formula & case & method & remark & result \\
\hline
amorphous HfO$_2$ surface at a coverage of 6.7 OH per nm² & Si atom (bonded to 2 C and 2 Cl, and to O of the surface) of intact adsorbed SiMe2Cl2, coverage 0.84 per nm² & r2SCAN ΔSCF on r2SCAN+rVV10 geometries & not checked against measurements; one small patch, and a learned potential made the glass; at best metastable, as a reacted form is lower; a bond of the surface opens & core-level Si 2p3/2 binding-energy shift (relative to Si bonded to 2 C and 2 Cl in gaseous SiMe2Cl2) -1.69 eV; initial-state part of the Si 2p3/2 shift (relative to Si bonded to 2 C and 2 Cl in gaseous SiMe2Cl2) -0.52 eV; final-state (screening) part of the Si 2p3/2 shift (relative to Si bonded to 2 C and 2 Cl in gaseous SiMe2Cl2) -1.17 eV \\
(111)-oriented TiN with O on every N site of the next growth layer and H attached to one of every three such O atoms & Si atom (in SiH3; bonded to 3 H, and to O of the surface) of the adsorbed product of the step O-H* + SiH3(NiPr2) → O-SiH3* + HNiPr2, coverage 1.08 per nm² & PBEsol ΔSCF on r2SCAN+rVV10 geometries & not checked against measurements; an idealized termination; the product may have lower forms & Si 2p3/2 CLS (reference: Si bonded to 3 H and N in SiH$_3$(NiPr$_2$) gas, WF of the adsorbate-free surface added) -1.31 eV \\